Relaxed structures from a DFT study of Be on Sn's site in Zn2SnO4 (P4122)

They can include metastable forms and reference structures, such as a clean host or a free molecule. Learned potentials proposed many of the starting structures, and made any amorphous part.

A periodic cell (BeO160Sn39Zn80, charge +1, atomic moments summing to 0.9 μB), relaxed in r2SCAN with forces of up to 0.16 eV/Å left:
280
Lattice="6.133 12.266 -8.6148 6.133 12.266 8.6148 12.266 -6.133 -8.6148" pbc="T T T"
Zn 17.047 6.147 -15.08
O 18.375 7.712 -15.135
O 16.825 3.211 -13.007
O 16.84 6.078 -12.983
O 16.825 9.342 -13.003
Sn 15.336 4.708 -12.926
O 13.834 6.082 -12.869
Zn 18.407 10.892 -12.922
O 13.854 9.343 -12.844
O 19.961 9.347 -12.823
Zn 16.854 7.693 -11.852
O 15.195 4.562 -10.855
O 15.191 10.7 -10.85
Zn 13.65 0.016 -10.778
Sn 13.705 3.072 -10.771
O 12.327 4.574 -10.83
Zn 13.642 6.135 -10.771
Sn 13.739 9.188 -10.779
Sn 19.827 9.204 -10.757
O 12.345 10.693 -10.831
O 18.455 10.706 -10.815
Zn 19.777 12.269 -10.77
O 12.327 1.575 -10.722
O 15.2 1.586 -10.686
O 12.313 7.728 -10.712
O 15.204 7.702 -10.684
O 18.455 7.699 -10.707
O 18.461 13.84 -10.715
O 21.334 13.845 -10.688
Zn 10.715 10.256 -9.993
Zn 10.706 4.569 -9.706
Zn 16.834 4.57 -9.684
Zn 16.844 10.707 -9.691
O 13.834 0.056 -8.675
O 13.849 2.929 -8.7
O 13.837 6.191 -8.671
O 7.723 9.036 -8.699
O 13.842 9.071 -8.703
O 19.963 12.331 -8.67
O 13.756 12.373 -8.668
O 19.981 15.196 -8.701
Zn 12.394 -4.638 -8.575
O 10.704 0.065 -8.565
Zn 12.273 1.375 -8.619
Sn 15.335 1.431 -8.614
O 10.709 6.184 -8.561
O 16.832 6.189 -8.555
Sn 9.189 7.519 -8.61
Zn 12.281 7.493 -8.608
Zn 18.398 7.509 -8.61
Sn 15.337 7.565 -8.61
O 7.921 12.23 -8.554
O 16.812 12.323 -8.563
Zn 18.394 13.642 -8.621
Sn 15.324 13.699 -8.624
Sn 21.467 13.703 -8.619
Zn 12.284 13.844 -8.608
O 10.691 2.933 -8.539
O 10.672 9.037 -8.524
O 16.817 9.062 -8.53
O 16.812 15.192 -8.541
O 9.193 12.76 -8.362
Zn 13.818 -1.588 -7.569
Zn 7.686 4.559 -7.547
Zn 13.835 4.568 -7.536
Zn 13.793 10.737 -7.546
Zn 19.952 10.71 -7.544
Zn 19.964 16.841 -7.544
Zn 7.713 10.531 -7.413
O 9.366 -4.555 -6.551
O 9.345 1.582 -6.55
O 12.151 13.807 -6.595
O 15.449 13.848 -6.559
O 21.605 13.846 -6.55
Sn 10.843 -3.059 -6.456
Zn 10.9 0.006 -6.467
O 12.213 1.574 -6.519
O 15.479 1.578 -6.542
Sn 10.838 3.072 -6.47
Zn 10.901 6.139 -6.454
Zn 17.029 6.131 -6.459
O 6.083 7.709 -6.521
O 9.339 7.72 -6.548
O 12.214 7.721 -6.52
O 15.472 7.709 -6.542
O 18.336 7.703 -6.513
Sn 4.692 9.198 -6.461
Sn 16.96 9.203 -6.459
O 12.121 10.784 -6.473
Zn 17.014 12.268 -6.466
O 18.332 13.832 -6.524
Sn 10.727 15.304 -6.509
Sn 16.961 15.333 -6.474
O 12.156 16.775 -6.457
Zn 17.028 18.394 -6.469
O 9.343 -1.574 -6.377
O 12.215 -1.564 -6.415
O 9.34 4.561 -6.387
O 12.214 4.575 -6.408
O 15.483 4.555 -6.371
Sn 10.836 9.206 -6.444
O 6.078 10.693 -6.397
O 15.449 10.687 -6.387
O 18.33 10.705 -6.414
O 15.465 16.821 -6.388
O 18.343 16.829 -6.418
O 21.616 16.834 -6.383
O 9.347 10.68 -6.331
Zn 10.773 12.335 -6.303
O 9.383 13.788 -6.314
Zn 7.701 1.554 -5.399
Zn 13.831 1.554 -5.391
Zn 7.69 7.677 -5.375
Zn 13.834 7.689 -5.382
Zn 13.787 13.82 -5.424
Zn 19.954 13.828 -5.396
Zn 19.977 19.955 -5.399
Zn 7.697 13.809 -5.341
O 10.708 -0.055 -4.364
O 4.555 3.21 -4.392
O 10.694 3.208 -4.397
O 16.845 3.216 -4.378
O 4.572 6.082 -4.372
O 10.709 6.076 -4.365
O 16.851 6.077 -4.35
O 10.706 9.329 -4.377
O 16.819 9.34 -4.389
O 16.826 12.213 -4.373
O 10.692 15.479 -4.401
O 16.819 15.471 -4.405
O 10.702 18.332 -4.37
O 16.831 18.322 -4.375
Zn 6.153 -1.367 -4.341
Sn 9.208 -1.422 -4.311
Sn 9.208 4.7 -4.317
Sn 15.345 4.703 -4.302
Zn 6.129 4.76 -4.312
Zn 12.277 4.753 -4.306
O 7.701 6.066 -4.25
O 13.844 6.077 -4.251
Sn 15.328 10.84 -4.316
Zn 6.127 10.879 -4.285
Zn 12.273 10.877 -4.296
Zn 18.394 10.9 -4.316
O 10.711 12.171 -4.258
O 13.818 12.209 -4.278
O 19.962 12.214 -4.265
Sn 9.197 16.961 -4.303
Zn 12.25 16.979 -4.342
Sn 15.323 16.952 -4.321
Zn 18.407 17.012 -4.318
O 13.818 18.324 -4.271
O 7.701 -0.051 -4.243
O 13.837 -0.055 -4.25
O 7.712 3.201 -4.234
O 13.858 3.208 -4.223
O 7.717 9.319 -4.208
O 13.831 9.347 -4.231
O 19.974 9.35 -4.236
Sn 9.203 10.808 -4.246
O 7.695 12.175 -4.219
O 13.832 15.456 -4.245
O 19.982 15.477 -4.23
Zn 16.845 19.922 -3.267
Zn 4.542 1.571 -3.21
Zn 10.719 1.565 -3.239
Zn 4.578 7.694 -3.234
Zn 10.722 7.677 -3.213
Zn 16.883 7.692 -3.218
Zn 16.844 13.83 -3.24
Zn 10.692 13.853 -3.218
Zn 10.706 19.951 -3.244
O 2.933 4.588 -2.254
O 15.187 16.825 -2.251
Sn 7.575 3.064 -2.178
Sn 13.71 3.07 -2.155
O 6.193 4.554 -2.208
O 9.065 4.551 -2.249
O 12.339 4.573 -2.207
O 15.222 4.558 -2.23
Zn 13.672 6.132 -2.151
Sn 19.838 9.23 -2.168
O 6.188 10.684 -2.192
O 9.058 10.662 -2.193
O 12.342 10.69 -2.19
O 15.195 10.696 -2.249
O 18.457 10.711 -2.212
Zn 13.639 12.268 -2.159
Sn 13.694 15.329 -2.166
O 9.058 16.823 -2.233
O 12.319 16.828 -2.221
Zn 13.624 18.393 -2.178
Sn 13.689 21.473 -2.156
Zn 7.511 0.012 -2.148
O 6.167 1.563 -2.053
O 9.055 1.573 -2.078
Zn 7.513 6.124 -2.149
O 6.19 7.683 -2.094
O 9.066 7.699 -2.067
O 12.349 7.691 -2.093
O 15.228 7.718 -2.076
O 18.505 7.692 -2.061
Sn 7.559 9.183 -2.134
Sn 13.716 9.196 -2.149
Zn 7.5 12.258 -2.134
O 9.051 13.846 -2.065
O 12.323 13.832 -2.103
O 15.194 13.846 -2.08
O 12.327 19.976 -2.107
O 15.215 20.011 -2.068
O 2.953 1.656 -2.008
Zn 4.574 4.571 -1.086
Zn 10.711 4.575 -1.088
Zn 16.875 4.605 -1.07
Zn 10.728 10.702 -1.062
Zn 16.837 10.724 -1.087
Zn 10.706 16.841 -1.083
Be 3.108 2.047 -0.396
O 1.713 2.895 -0.113
O 7.716 2.955 -0.098
O 7.707 6.191 -0.051
O 13.887 6.195 -0.055
O 7.714 9.045 -0.069
O 13.882 9.05 -0.082
O 13.838 12.327 -0.057
O 7.708 15.192 -0.075
O 13.845 15.191 -0.094
O 13.819 18.439 -0.075
O 4.455 2.832 0.023
Zn 6.136 7.5 0.007
Zn 12.297 7.496 0.004
Sn 9.213 7.561 0.001
Sn 15.395 7.568 -0.011
O 7.699 12.327 -0.046
Zn 12.269 13.642 -0.004
Sn 9.202 13.7 -0.001
Sn 15.337 13.702 -0.007
O 10.701 18.461 0.049
Zn 12.259 19.77 -0.006
O 4.566 6.178 0.053
O 10.717 6.189 0.051
O 16.947 6.235 0.051
O 10.706 9.049 0.084
O 4.563 9.054 0.09
O 16.864 9.082 0.084
O 10.703 12.327 0.055
O 10.69 15.194 0.083
O 10.699 21.338 0.079
Zn 7.676 4.591 1.087
Zn 7.685 10.701 1.066
Zn 13.835 10.703 1.062
O 6.074 7.685 2.106
O 9.35 7.708 2.075
O 12.22 7.694 2.102
Sn 10.847 9.193 2.147
Zn 10.898 12.272 2.148
O 9.346 13.841 2.07
O 12.211 13.834 2.098
Zn 10.894 18.402 2.146
O 3.174 4.559 2.232
Zn 4.748 6.116 2.151
Sn 4.711 9.196 2.16
O 6.085 10.698 2.22
O 9.349 10.682 2.217
O 12.215 10.699 2.2
Sn 10.836 15.336 2.151
O 9.339 16.823 2.228
O 12.21 16.836 2.205
Zn 7.696 7.684 3.222
Zn 7.695 13.843 3.21
O 10.692 9.341 4.229
Sn 9.199 10.836 4.265
Zn 6.142 10.905 4.328
O 10.704 12.206 4.265
Sn 9.2 16.979 4.293
O 7.716 9.347 4.392
O 7.721 12.226 4.355
O 9.07 10.707 6.364
Zn 7.637 12.358 6.416
O 6.273 10.777 6.459

A periodic cell (BeO64Sn15Zn32, charge -1, atomic moments summing to 0.9 μB), relaxed in r2SCAN with forces of up to 0.21 eV/Å left:
112
Lattice="6.133 6.133 -8.6148 6.133 -6.133 -8.6148 -6.133 6.133 -8.6148" pbc="T T T"
Zn 4.762 6.146 -23.687
O 6.065 4.561 -23.624
O 4.559 3.209 -21.623
O 4.565 6.072 -21.588
O 7.728 3.198 -21.453
Zn 6.132 4.757 -21.527
Zn 4.57 7.69 -20.459
O 2.944 4.591 -19.47
Sn 7.585 3.058 -19.382
O 6.204 4.556 -19.432
O 6.219 1.556 -19.339
O 9.101 1.579 -19.309
Sn 1.499 3.065 -19.288
O 2.919 7.724 -19.312
O 3.031 1.6 -19.211
Zn 4.578 4.538 -18.298
Be 3.72 1.543 -17.8
O 7.739 0.056 -17.292
O 4.412 0.212 -17.314
O 4.507 2.842 -17.251
O 7.73 2.911 -17.319
O 1.483 2.985 -17.295
O 1.563 6.203 -17.292
O 1.566 9.032 -17.323
O 10.779 0.092 -17.17
Zn 6.164 1.362 -17.208
Sn 9.25 1.436 -17.244
O 4.57 6.189 -17.194
Sn 3.071 7.56 -17.245
Zn 0.18 1.454 -17.15
Zn 1.533 4.551 -16.177
Zn 7.657 4.551 -16.162
Zn 1.55 10.628 -16.116
Zn 4.551 0.049 -15.215
O 6.047 1.55 -15.179
O 9.34 1.578 -15.168
Sn 4.581 3.002 -15.168
O 3.209 7.71 -15.172
O 6.013 -1.51 -15.067
O -0.067 1.573 -15.085
Sn -1.434 3.077 -15.074
O 6.011 4.509 -15.082
Zn -1.391 6.143 -15.079
Zn 4.747 6.109 -15.086
O -0.064 7.708 -15.128
Sn -1.447 9.202 -15.078
O 9.325 -1.579 -14.992
O 3.215 1.542 -15.019
O -0.078 4.589 -15
O 3.181 4.574 -15.003
Zn 1.591 1.562 -14.01
Zn 7.645 1.555 -14.042
Zn 1.568 7.685 -14.006
O 4.564 -2.937 -13.015
O 4.572 -0.075 -12.967
O -1.592 3.203 -13.003
O 4.574 3.233 -13.025
Zn 6.122 4.721 -12.963
O -1.577 6.074 -12.982
O 4.575 6.079 -12.988
Sn 3.081 -1.427 -12.912
Zn 6.13 -1.361 -12.937
Sn 9.192 -1.429 -12.917
O 1.56 -0.074 -12.851
O 7.7 -0.049 -12.887
O 7.693 3.203 -12.857
Sn 3.078 4.698 -12.93
Zn 0.001 4.769 -12.919
O 1.578 6.08 -12.867
O 7.732 -2.937 -12.799
O 1.562 3.23 -12.821
Zn 4.559 1.571 -11.901
Zn -1.539 7.692 -11.867
O 6.207 -1.574 -10.854
O -3.213 4.55 -10.876
O 2.942 -1.586 -10.843
Zn 1.374 0.002 -10.773
Zn 7.483 0.001 -10.776
Sn 1.422 3.081 -10.76
Sn 7.55 3.073 -10.779
O 0.051 4.584 -10.801
O 2.938 4.563 -10.847
O 6.213 4.601 -10.813
Zn 1.405 6.131 -10.768
O 6.261 -4.585 -10.716
O 0.056 1.571 -10.71
O 2.921 1.59 -10.69
O 6.174 1.575 -10.731
Zn 4.614 -1.565 -9.702
Zn 4.6 4.604 -9.685
Zn -1.592 4.657 -9.673
O 1.567 0.056 -8.669
O 1.576 2.93 -8.692
O -4.617 6.023 -8.696
O 4.565 0.062 -8.568
Zn -0.001 1.369 -8.615
Sn 3.064 1.433 -8.624
Zn 6.132 1.368 -8.619
O 4.555 -3.184 -8.521
O 4.549 2.937 -8.533
O -1.593 2.954 -8.543
Zn 1.528 4.585 -7.53
O -0.058 1.566 -6.521
O 3.199 1.578 -6.548
Sn -1.43 3.07 -6.469
O 3.185 -1.578 -6.387
O -2.954 4.528 -6.376
Zn 1.548 1.573 -5.364
Sn 3.056 -1.439 -4.323
O 1.558 -0.065 -4.262
Zn -1.489 1.552 -3.221
Zn 1.474 0.036 -2.144

A periodic cell (BeO64Sn15Zn32, charge +1, atomic moments summing to 0.9 μB), relaxed in r2SCAN with forces of up to 0.46 eV/Å left:
112
Lattice="6.133 6.133 -8.6148 6.133 -6.133 -8.6148 -6.133 6.133 -8.6148" pbc="T T T"
Zn 4.715 6.139 -23.69
O 6.047 4.564 -23.617
O 4.54 3.198 -21.611
O 4.557 6.069 -21.591
O 7.732 3.2 -21.481
Zn 6.101 4.735 -21.492
Zn 4.563 7.685 -20.456
O 2.944 4.568 -19.457
O 6.223 1.544 -19.373
Sn 7.593 3.044 -19.404
O 6.205 4.534 -19.427
O 9.098 1.557 -19.312
Sn 1.505 3.064 -19.314
O 2.907 7.731 -19.316
O 2.959 1.526 -19.132
Zn 4.584 4.522 -18.297
Be 3.625 1.451 -17.652
O 4.52 0.145 -17.271
Zn 6.157 1.343 -17.27
O 7.691 2.891 -17.335
O 1.311 3.088 -17.297
O 1.553 6.219 -17.301
Sn 3.083 7.547 -17.261
O 1.576 9.047 -17.319
O 10.783 0.113 -17.176
Sn 9.205 1.424 -17.235
O 4.481 2.818 -17.234
O 4.57 6.168 -17.188
O 2.421 1.263 -16.49
Zn 7.678 4.553 -16.191
Zn 1.493 4.631 -16.132
Zn 1.545 10.254 -15.838
Zn 4.749 -0.064 -15.232
O 2.961 1.51 -15.21
O 5.997 1.537 -15.17
O 9.291 1.574 -15.162
Sn 4.65 3.057 -15.218
O 3.189 7.711 -15.18
O -0.125 1.574 -15.125
Sn -1.496 3.085 -15.063
O 6.042 4.53 -15.088
Zn 4.753 6.11 -15.091
Zn -1.395 6.15 -15.07
O -0.052 7.729 -15.128
Sn -1.472 9.189 -15.064
O 9.331 -1.574 -14.987
O 3.173 4.527 -15.031
O -0.111 4.582 -14.979
Zn 7.626 1.556 -14.016
Zn 1.559 7.649 -13.979
Zn 1.363 1.532 -13.878
O 4.556 -0.057 -13.067
O 4.513 3.14 -13.123
O 4.571 -2.955 -13.017
O -1.617 3.203 -12.994
Zn 6.126 4.709 -12.976
O 4.574 6.03 -12.994
O -1.595 6.082 -12.963
Sn 3.091 -1.441 -12.912
Zn 6.133 -1.401 -12.928
Sn 9.185 -1.431 -12.911
O 1.553 -0.104 -12.857
O 7.681 -0.062 -12.881
Sn 3.067 4.651 -12.947
Zn -0.023 4.764 -12.901
O 1.582 6.038 -12.879
O 7.744 -2.963 -12.795
O 1.55 3.192 -12.833
O 7.671 3.217 -12.844
Zn 4.565 1.539 -11.897
Zn -1.579 7.686 -11.818
O 2.949 -1.594 -10.858
O 6.201 -1.585 -10.858
O 2.953 4.53 -10.87
Zn 1.379 -0.024 -10.762
Zn 7.473 0.007 -10.781
Sn 1.435 3.057 -10.765
Sn 7.547 3.086 -10.771
O -3.249 4.604 -10.84
O 0.062 4.56 -10.82
O 6.23 4.637 -10.787
Zn 1.408 6.112 -10.784
O 6.259 -4.606 -10.667
O 0.061 1.551 -10.727
O 2.932 1.564 -10.708
O 6.167 1.593 -10.733
Zn 4.606 -1.559 -9.701
Zn -1.563 4.613 -9.683
Zn 4.588 4.601 -9.677
O 1.576 0.048 -8.684
O 1.579 2.906 -8.705
O 1.598 6.16 -8.68
Zn 6.113 -4.547 -8.596
O 4.574 0.058 -8.563
Zn 0.005 1.356 -8.629
Sn 3.075 1.426 -8.643
Zn 6.119 1.378 -8.624
O 4.493 -3.174 -8.514
O -1.583 2.926 -8.539
O 4.552 2.938 -8.522
Zn 1.564 4.544 -7.55
O 3.199 1.567 -6.56
O -0.052 1.531 -6.527
Sn -1.414 3.024 -6.467
O 3.164 -1.567 -6.38
O -2.914 4.535 -6.387
O -0.06 4.54 -6.428
Zn 1.562 1.57 -5.397
Sn 3.051 -1.439 -4.316
O 1.551 -0.068 -4.306
Zn -1.504 1.519 -3.231
Zn 1.454 0.068 -2.286

A periodic cell (BeO64Sn15Zn32, charge +2), relaxed in HSE06 with forces of up to 0.34 eV/Å left:
112
Lattice="6.133 6.133 -8.6148 6.133 -6.133 -8.6148 -6.133 6.133 -8.6148" pbc="T T T"
Zn 4.761 6.116 -23.721
O 4.531 3.195 -21.625
O 4.572 6.053 -21.619
Zn 6.122 4.707 -21.523
O 7.741 3.166 -21.444
Zn 4.581 7.648 -20.499
O 2.933 4.586 -19.51
Sn 7.594 3.04 -19.396
O 6.219 4.531 -19.437
O 6.197 1.547 -19.28
O 9.086 1.561 -19.298
O 2.961 7.776 -19.287
O 2.963 1.639 -19.164
Zn 4.585 4.607 -18.351
Be 3.102 2.172 -17.64
O 1.712 2.962 -17.362
O 7.681 0.107 -17.286
O 7.748 2.938 -17.332
O 1.562 6.207 -17.304
O 1.615 9.066 -17.315
O 10.773 0.101 -17.183
Sn 9.243 1.425 -17.245
Zn 0.099 1.517 -17.193
Zn 6.206 1.57 -17.239
O 4.47 2.871 -17.199
O 4.566 6.188 -17.179
Sn 3.062 7.538 -17.225
O 1.777 0.152 -16.834
O 2.986 0.774 -16.614
Zn 1.522 4.57 -16.192
Zn 1.596 10.539 -16
O 3.116 1.306 -15.246
O 5.974 1.543 -15.225
O 9.31 1.598 -15.185
Sn 4.655 3.09 -15.178
O 3.222 7.709 -15.17
O -0.1 1.589 -15.129
Sn -1.469 3.075 -15.078
O 6.053 4.529 -15.072
Zn -1.37 6.141 -15.08
Zn 4.774 6.132 -15.078
O -0.056 7.705 -15.126
Sn -1.441 9.184 -15.07
O 3.274 -1.594 -14.953
O 3.171 4.497 -15.011
O -0.083 4.553 -15.031
O -0.066 10.672 -15.006
Zn 4.811 -0.007 -14.87
Zn 7.683 1.564 -14.013
Zn 1.564 7.647 -13.998
Zn 1.41 1.492 -13.925
O 4.511 3.117 -13.118
O 4.588 -2.963 -13.002
Sn 9.197 -1.427 -12.954
O -1.604 3.209 -13.009
Zn 0.016 4.756 -12.956
O 4.585 6.009 -12.988
O -1.569 6.06 -12.957
Sn 3.087 -1.486 -12.889
Zn 6.148 -1.438 -12.894
O 1.581 -0.125 -12.856
O 4.573 -0.104 -12.902
O 7.685 -0.067 -12.905
Sn 3.078 4.654 -12.94
Zn 6.156 4.732 -12.939
O 1.596 6.029 -12.868
O 7.717 -2.926 -12.839
O 1.598 3.162 -12.849
O 7.699 3.223 -12.835
Zn 4.587 1.556 -11.826
Zn 4.622 7.636 -11.832
Zn -1.583 7.685 -11.808
O 2.972 4.52 -10.879
O -3.193 4.582 -10.86
Sn 7.58 -3.04 -10.783
O 2.938 -1.617 -10.85
O 6.209 -1.568 -10.815
Zn 1.389 -0.019 -10.763
Zn 7.511 0.017 -10.791
Sn 1.492 3.041 -10.789
Sn 7.572 3.09 -10.759
O 0.11 4.537 -10.842
O 6.284 4.64 -10.779
Zn 1.415 6.121 -10.767
O 6.263 -4.581 -10.665
O 0.07 1.588 -10.733
O 2.946 1.56 -10.68
O 6.218 1.6 -10.721
Zn -1.53 4.074 -10.026
Zn 4.584 -1.545 -9.681
Zn 4.625 4.593 -9.68
O 1.584 0.081 -8.684
O 1.6 2.929 -8.729
O 4.569 0.077 -8.565
Zn 0.016 1.364 -8.624
Sn 3.084 1.444 -8.616
Zn 6.132 1.389 -8.614
O 4.574 -3.2 -8.524
O -1.581 2.893 -8.52
O 4.564 2.934 -8.521
Zn 1.569 -1.532 -7.564
Zn 1.572 4.585 -7.574
O 3.213 1.578 -6.558
O -0.052 1.566 -6.524
Sn -1.413 3.045 -6.45
O -0.086 4.581 -6.469
O 3.196 -1.576 -6.381
O 3.211 4.547 -6.39
Zn 1.577 1.565 -5.405
Sn 3.065 -1.428 -4.338
O 1.586 -0.056 -4.267
Zn 1.508 0.09 -2.215

A periodic cell (BeO64Sn15Zn32, charge +1, net moment 1 μB), relaxed in HSE06 with forces of up to 0.12 eV/Å left:
112
Lattice="6.133 6.133 -8.6148 6.133 -6.133 -8.6148 -6.133 6.133 -8.6148" pbc="T T T"
Zn 4.793 6.133 -23.715
O 4.541 3.202 -21.635
O 4.578 6.055 -21.622
Zn 6.13 4.723 -21.521
O 7.726 3.175 -21.434
Zn 4.593 7.649 -20.495
O 2.936 4.589 -19.507
Sn 7.59 3.052 -19.385
O 6.21 4.534 -19.42
O 6.193 1.561 -19.271
O 9.085 1.579 -19.286
O 2.962 7.763 -19.291
O 2.956 1.657 -19.25
Zn 4.578 4.546 -18.313
Be 3.111 2.044 -17.642
O 1.722 2.884 -17.362
O 7.686 0.118 -17.273
O 7.762 2.949 -17.324
O 1.564 6.174 -17.305
O 1.599 9.027 -17.329
O 10.788 0.107 -17.186
Sn 9.25 1.432 -17.24
Zn 0.098 1.523 -17.216
Zn 6.199 1.596 -17.2
O 4.456 2.817 -17.198
O 4.568 6.176 -17.185
Sn 3.061 7.517 -17.23
O 1.804 -0.043 -17.146
O 3.022 0.445 -17.035
Zn 1.566 4.525 -16.185
Zn 1.573 10.478 -16.011
O 6.03 1.556 -15.202
O 9.354 1.585 -15.183
O 3.202 7.722 -15.18
O 5.971 -1.49 -15.098
O -0.029 1.578 -15.145
Sn 4.592 3.035 -15.11
Sn -1.424 3.059 -15.078
O 6.018 4.507 -15.083
Zn -1.361 6.131 -15.089
Zn 4.763 6.119 -15.079
O -0.061 7.711 -15.131
Sn -1.451 9.189 -15.078
O -0.059 4.551 -15.041
O 3.186 4.564 -14.982
O -0.07 10.672 -15.019
O 3.206 -1.6 -14.938
Zn 4.643 0.089 -14.892
O 3.281 1.542 -14.909
Zn 1.592 1.54 -13.975
Zn 7.675 1.558 -14.045
Zn 1.561 7.66 -13.994
O 4.571 -2.941 -13.007
Sn 9.201 -1.426 -12.953
O -1.575 3.199 -13.016
O 4.593 3.246 -12.998
Zn 6.135 4.715 -12.955
Zn 0.032 4.755 -12.952
O -1.562 6.054 -12.973
O 4.586 6.068 -12.98
O 7.704 -2.91 -12.862
Sn 3.072 -1.461 -12.871
Zn 6.142 -1.396 -12.929
O 4.579 -0.11 -12.864
O 7.701 -0.059 -12.904
Sn 3.089 4.702 -12.91
O 1.564 -0.105 -12.836
O 1.593 3.223 -12.814
O 7.721 3.206 -12.848
O 1.586 6.064 -12.843
Zn 4.577 1.588 -11.851
Zn -1.57 7.685 -11.825
O -3.192 4.571 -10.891
Sn 7.593 -3.036 -10.795
O 2.933 -1.606 -10.831
O 6.217 -1.573 -10.813
Zn 1.37 -0.004 -10.76
Zn 7.508 0.012 -10.798
Sn 1.485 3.065 -10.768
Sn 7.574 3.08 -10.777
O 0.093 4.556 -10.814
O 2.955 4.562 -10.844
O 6.291 4.635 -10.779
O 6.255 -4.564 -10.691
O 0.065 1.605 -10.714
O 2.938 1.581 -10.675
O 6.217 1.594 -10.73
Zn 1.397 6.137 -10.744
Zn -1.549 4.103 -10.009
Zn 4.589 -1.541 -9.688
Zn 4.626 4.6 -9.689
O 1.578 0.082 -8.67
O 1.589 2.943 -8.706
O 4.565 0.081 -8.567
Zn 0.009 1.367 -8.614
Sn 3.074 1.45 -8.618
Zn 6.134 1.375 -8.626
O 4.589 -3.196 -8.526
O -1.602 2.899 -8.526
O 4.562 2.938 -8.527
Zn 1.546 -1.539 -7.541
Zn 1.527 4.609 -7.547
O 3.209 1.578 -6.561
O -0.075 1.59 -6.527
Sn -1.445 3.073 -6.457
O 3.216 -1.593 -6.396
O 3.2 4.55 -6.392
Zn 1.56 1.573 -5.417
Sn 3.075 -1.444 -4.361
O 1.583 -0.073 -4.31
Zn -1.522 1.543 -3.22
Zn 1.474 0.095 -2.278

A periodic cell (BeO64Sn15Zn32), relaxed in HSE06 with forces of up to 0.19 eV/Å left:
112
Lattice="6.133 6.133 -8.6148 6.133 -6.133 -8.6148 -6.133 6.133 -8.6148" pbc="T T T"
Zn 4.786 6.133 -23.704
O 4.563 3.212 -21.645
O 4.573 6.063 -21.607
Zn 6.132 4.73 -21.523
O 7.728 3.18 -21.42
Zn 4.57 7.683 -20.466
O 2.947 4.583 -19.505
Sn 7.599 3.058 -19.373
O 6.214 4.54 -19.408
O 6.204 1.571 -19.27
O 9.1 1.584 -19.286
O 3 1.662 -19.287
O 2.922 7.713 -19.299
Zn 4.574 4.535 -18.297
Be 3.229 1.868 -17.657
O 7.7 0.134 -17.255
O 3.487 0.158 -17.27
O 1.777 2.802 -17.346
O 7.771 2.949 -17.317
O 1.574 6.168 -17.288
O 1.568 9.015 -17.341
O 10.81 0.105 -17.189
Sn 9.273 1.435 -17.244
Zn 0.175 1.492 -17.186
Zn 6.204 1.606 -17.179
O 4.487 2.809 -17.196
O 4.558 6.193 -17.186
Sn 3.058 7.549 -17.234
Zn 1.58 4.484 -16.202
Zn 7.664 4.594 -16.147
Zn 1.589 10.586 -16.095
O 5.999 1.534 -15.191
O 9.352 1.581 -15.186
O 3.197 7.711 -15.172
O 5.948 -1.482 -15.105
O -0.031 1.568 -15.142
Sn 4.572 3.024 -15.102
Sn -1.423 3.056 -15.084
O -0.055 4.546 -15.053
O 6.003 4.501 -15.073
Zn -1.36 6.127 -15.09
Zn 4.737 6.109 -15.075
O -0.067 7.71 -15.127
Sn -1.444 9.202 -15.084
O 9.333 -1.573 -15.005
Zn 4.495 0.075 -15.043
O 3.171 4.567 -14.969
O -0.054 10.683 -15.04
O 3.184 -1.615 -14.92
O 3.219 1.581 -14.922
Zn 7.647 1.542 -14.054
Zn 1.559 7.666 -13.99
Zn 1.575 1.555 -13.948
O 4.576 -2.94 -13.004
O -1.579 3.198 -13.034
O 4.562 3.248 -12.987
O -1.573 6.046 -12.982
O 4.562 6.066 -12.965
Sn 3.075 -1.46 -12.868
Zn 6.132 -1.372 -12.947
Sn 9.206 -1.434 -12.946
O 4.562 -0.101 -12.903
O 7.703 -0.074 -12.909
O 7.701 3.185 -12.866
Zn -0.003 4.749 -12.916
Sn 3.065 4.695 -12.898
Zn 6.122 4.73 -12.932
O 7.712 -2.914 -12.849
O 1.561 -0.105 -12.825
O 1.537 3.248 -12.771
O 1.563 6.063 -12.834
Zn 4.546 1.577 -11.86
Zn -1.55 7.688 -11.845
O -3.213 4.514 -10.932
Sn 7.633 -3.075 -10.769
O 2.942 -1.598 -10.826
O 6.238 -1.603 -10.801
Zn 1.362 0.013 -10.755
Zn 7.512 -0.008 -10.784
Sn 7.557 3.054 -10.797
O 2.916 4.575 -10.826
O 6.256 4.598 -10.793
Zn -4.597 6.165 -10.77
O 6.282 -4.599 -10.671
O 0.049 1.593 -10.698
O 2.902 1.612 -10.668
O 6.193 1.563 -10.737
Sn 1.406 3.101 -10.722
O 0.012 4.6 -10.724
Zn 1.372 6.138 -10.729
Zn 4.606 -1.548 -9.684
Zn -1.683 4.57 -9.707
Zn 4.613 4.592 -9.692
O 1.568 0.089 -8.657
O 1.568 2.949 -8.677
O -4.09 5.977 -8.694
O 4.554 0.087 -8.571
Zn -0.012 1.387 -8.606
Zn 6.138 1.368 -8.624
Sn 3.061 1.462 -8.618
O 4.607 -3.201 -8.525
O 4.547 2.94 -8.523
O -1.636 2.958 -8.516
Zn 1.51 4.622 -7.528
O 3.207 1.588 -6.56
O -0.083 1.578 -6.517
Sn -1.453 3.067 -6.455
O 3.211 -1.591 -6.398
Zn 1.558 1.562 -5.393
Sn 3.055 -1.46 -4.357
O 1.575 -0.081 -4.288
Zn -1.488 1.542 -3.207
